harmonic transition-state theory on rev-vdW-DF2 predicts that the reaction Ir(acac)2* + O* → Ir(CH3C(O)CHC(CH2)O)(acac)* + OH* on Ir(100) (acac: acetylacetonate) (remark: this method missed its lab check on barriers; the barrier may be too low, as DFT didn't follow the whole path; the barrier may be far too high, as the path may not begin at the reactant's lowest pose) has a log10 of the forward rate constant in s⁻¹ (200 °C, per site at unit coverages) of -1.1, a log10 of the forward rate constant in s⁻¹ (300 °C, per site at unit coverages) of 1.0, a log10 of the forward rate constant in s⁻¹ (400 °C, per site at unit coverages) of 2.6 and a log10 of the backward rate constant in s⁻¹ (300 °C, per site at unit coverages) of -4.1.

harmonic transition-state theory on RPBE//rev-vdW-DF2 predicts that the reaction CoH(PF3)4* → Co(PF3)4* + H* on Si-terminated CoSi2(111) precovered with 4.0 CH3 per nm² (1.49 nm² cell) (remark: the saddle has no imaginary mode on a rigid slab; may be too fast, as any rise to the separated fragments isn't counted; the reactant is unbound in this method, so this means little) has a log10 of the forward rate constant in s⁻¹ (200 °C) of 6.9, a log10 of the forward rate constant in s⁻¹ (300 °C) of 7.9 and a log10 of the forward rate constant in s⁻¹ (400 °C) of 8.6.

harmonic transition-state theory on r2SCAN+rVV10//rev-vdW-DF2 gives N2H4* dissociation to NH2NH* + H* on F/Rh(111) with 11.9 F atoms/nm² (1.01 nm² cell) (remark: the same calculation in rev-vdW-DF2 missed its lab check on clean surfaces' barriers; a lower path, on which other bonds change too, may exist; the slab's lower magnetic state isn't used) a log10 of the forward rate constant in s⁻¹ (200 °C) of -10.4, a log10 of the forward rate constant in s⁻¹ (300 °C) of -6.1, a log10 of the forward rate constant in s⁻¹ (400 °C) of -3.2 and a log10 of the backward rate constant in s⁻¹ (300 °C, per site at unit coverages) of 2.6.

harmonic transition-state theory on r2SCAN+rVV10//rev-vdW-DF2 gives the reaction RhCl(CO)2* → Rh(CO)2* + Cl* on Si-terminated MnP-type RhSi(011) (axes b < a < c) precovered with 3.8 N(CH3)2 per nm² (1.58 nm² cell) (remark: the same calculation in rev-vdW-DF2 missed its lab check on clean surfaces' barriers; the saddle has no imaginary mode on a rigid slab; may be too fast, as any rise to the separated fragments isn't counted) a log10 of the forward rate constant in s⁻¹ (200 °C) of 9.5, a log10 of the forward rate constant in s⁻¹ (300 °C) of 10.2, a log10 of the forward rate constant in s⁻¹ (400 °C) of 10.6 and a log10 of the reaction probability per collision from the gas (300 °C, if the layer doesn't block it) of 0.0.

harmonic transition-state theory on RPBE//rev-vdW-DF2 gives the step HCOOH* → HCO* + OH* on the (321) surface of molybdenum precovered with 2.4 (Cp) per nm² (1.67 nm² cell) (remark: the layer has a lower arrangement that the search missed) a log10 of the forward rate constant in s⁻¹ (200 °C) of 13.0, a log10 of the forward rate constant in s⁻¹ (300 °C) of 13.1 and a log10 of the forward rate constant in s⁻¹ (400 °C) of 13.1.

harmonic transition-state theory on rev-vdW-DF2 gives the reaction CH3OH* → CH3O* + H* on Al-terminated Ni2Al3(10-11) (remark: this method missed its lab check on barriers) a log10 of the forward rate constant in s⁻¹ (200 °C) of 11.6, a log10 of the forward rate constant in s⁻¹ (300 °C) of 11.8, a log10 of the forward rate constant in s⁻¹ (400 °C) of 12.0, a log10 of the backward rate constant in s⁻¹ (300 °C, per site at unit coverages) of -1.7 and a log10 of the reaction probability per collision from the gas (300 °C) of 0.0.

harmonic transition-state theory on optB88-vdW//rev-vdW-DF2 gives *CH3OH → *CH3O + *H on CO*-precovered Ru(10-15), 8.9 CO* nm⁻² (1.35 nm² cell) (remark: the same calculation in rev-vdW-DF2 missed its lab check on clean surfaces' barriers; the layer rearranges into a higher form than its reference, and a lower one may exist; the search may have missed a lower arrangement of the layer) a log10 of the forward rate constant in s⁻¹ (200 °C) of 8.8, a log10 of the forward rate constant in s⁻¹ (300 °C) of 9.6, a log10 of the forward rate constant in s⁻¹ (400 °C) of 10.2 and a log10 of the backward rate constant in s⁻¹ (300 °C, per site at unit coverages) of 5.2.

harmonic transition-state theory on r2SCAN+rVV10//rev-vdW-DF2 predicts that the reaction Al(N(CH3)2)2I* → Al(N(CH3)2)I* + N(CH3)2* on Al-terminated D023-ZrAl3(110) (remark: the same calculation in rev-vdW-DF2 missed its lab check on barriers) has a log10 of the forward rate constant in s⁻¹ (200 °C) of 6.0, a log10 of the forward rate constant in s⁻¹ (300 °C) of 7.3, a log10 of the forward rate constant in s⁻¹ (400 °C) of 8.2, a log10 of the backward rate constant in s⁻¹ (300 °C, per site at unit coverages) of 3.1 and a log10 of the reaction probability per collision from the gas (300 °C) of 0.0.

harmonic transition-state theory on optB88-vdW//rev-vdW-DF2 gives the reaction CCHC(CC)CC* → CCHCCC* + C2* on Al/Ru-terminated RuAl(110) (remark: the same calculation in rev-vdW-DF2 missed its lab check on barriers) a log10 of the forward rate constant in s⁻¹ (200 °C) of 1.6, a log10 of the forward rate constant in s⁻¹ (300 °C) of 3.7, a log10 of the forward rate constant in s⁻¹ (400 °C) of 5.2 and a log10 of the backward rate constant in s⁻¹ (300 °C, per site at unit coverages) of 4.3.

harmonic transition-state theory on optB88-vdW//rev-vdW-DF2 gives the reaction Ni(CH2CHCH2)* → Ni(CH2CCH2)* + H* on Ni-terminated δ-Ni2Si(100) (axes b < a < c) precovered with 8.6 SiCl per nm² (1.05 nm² cell) (remark: the same calculation in rev-vdW-DF2 missed its lab check on clean surfaces' barriers; the layer rearranges into a lower form than its reference; the layer has a lower arrangement that the search missed; counts from the reactant's rearranged layer; the top may be too high, as its layer is in a higher form than the reactant's; a lower path may have been missed; no saddle, and the path may rise further) a log10 of the forward rate constant in s⁻¹ (200 °C) of -23.0, a log10 of the forward rate constant in s⁻¹ (300 °C) of -17.0 and a log10 of the forward rate constant in s⁻¹ (400 °C) of -12.7.

harmonic transition-state theory on rev-vdW-DF2 gives adsorbed CHCHCC splitting into adsorbed C2H2 and C2 on the C54-TiSi2(131) slab (Si/Ti-terminated, axes a < b < c) (remark: this method missed its lab check on barriers) a log10 of the forward rate constant in s⁻¹ (200 °C) of -4.4, a log10 of the forward rate constant in s⁻¹ (300 °C) of -1.2, a log10 of the forward rate constant in s⁻¹ (400 °C) of 1.0 and a log10 of the backward rate constant in s⁻¹ (300 °C, per site at unit coverages) of -1.0.